DFT results

Q: What does r2SCAN give for the (0001) surface of hexagonal intermetallic IrAl₃ (P6₃/mmc, #194) (film 11.6 angstroms in thickness)?
A: The density of states within about 0.2 eV of the Fermi energy is 0.458 states/eV per atom.

Q: What does GAM give for a P atom occupying a S lattice site (PS) (site 1 of 3) in a sheet of indium aluminum sulfide InAlS₃ (1 out of 24) (remark: doubtful)?
A: The ionization potential (IP) is 6.5 eV.

Q: What does PET-OMat-S (machine-learned potential) give for the (100) surface of CeRh2Sn2 (P4/nmm) (6.6 Å film)?
A: The γ_surf is 0.9 J/m².

Task: estimate the r2SCAN result for the (101̄0) surface of rhombohedral intermetallic MgY₄Zn₂Al (R3̄m, #166) (film 4.4 angstroms in thickness).
Answer: mean distance to the closest neighbouring atom 2.964 Å, film thickness (nucleus to nucleus) 3.723 Å and shortest interatomic distance 2.789 Å

Task: estimate the mBEEF result for the (100) surface of HgZnTe2 (Pmn21) (8.9 Å film) (remark: doubtful: it includes the strain energy of another functional's geometry).
Answer: γ_surf 0.2 J/m²

Task: estimate the r2SCAN+rVV10 result for Mn substituting for Mo (15-fold site) in Mo4Ni3 (Cmmm) (1 in 16) (remark: doubtful: the cells may be in different spin or electronic states, so their differences needn't come from the stated change).
Answer: density of states within about 0.4 eV of the Fermi energy 0.935 states/eV per atom

Task: estimate the r2SCAN result for rhombohedral strontium lead vanadium oxide SrPb₂V₂O₈ (R3̄m, #166).
Answer: m_e* 1.17 m0

Task: estimate the r2SCAN result for a Mn atom occupying a Co lattice site (MnCo) in cubic intermetallic FeCoNiAl (F4̄3m, #216) (1 out of 8).
Answer: density of states within about 0.4 eV of the Fermi energy 0.526 states/eV per atom, spin polarization around the Fermi energy -42.95 % and maximum local spin moment 3.156 μ_B

Task: estimate the SOGGA result for monoclinic cerium yttrium rhodium phosphide Ce₃YRh₄P₄ (C2, #5).
Answer: calculated band gap 0.0 eV

Q: What does vdW-DF2 give for the (010) surface of YO2 (C2/m) (9.3 Å film)?
A: The ionization potential (IP) is 4.4 eV.

Task: estimate the HSE06 result for the (101̄0) surface of hexagonal intermetallic Zr₃RhPd₂Al₃ (P6̄2m, #189) (film 12.4 angstroms in thickness).
Answer: work function 3.7 eV

Task: estimate the HSE06 result for a Ti atom occupying a Ta lattice site (TiTa) in cubic potassium tantalum bismuth oxide K₄Ta₃BiO₁₂ (Im3̄m, #229) (1 out of 6) (remark: doubtful: it includes the strain energy of another functional's geometry).
Answer: ΔE_sub 3.2 eV

Q: What does HSE06 give for tetragonal ordered Mg₀.₂Hg₀.₈Se (I4̄m2, #119)?
A: The calculated band gap is 0.4 eV.

Task: estimate the LDA result for the (101̄1) surface of rhombohedral intermetallic Pt₂NiIn₄ (R3̄m, #166) (film 7.2 angstroms in thickness) (remark: doubtful: it includes the strain energy of another functional's geometry).
Answer: γ_surf 1.1 J/m²

Task: estimate the PBEsol result for the (112̄0) surface of trigonal SnSrTeO₆ (P312, #149) (film 10.7 angstroms in thickness).
Answer: E_vac − E_CBM 5.1 eV

Q: What does r2SCAN+SOC give for monoclinic molybdenum(IV) bromide (C2/m, #12)?
A: The net spin moment is 0.2 μB/atom.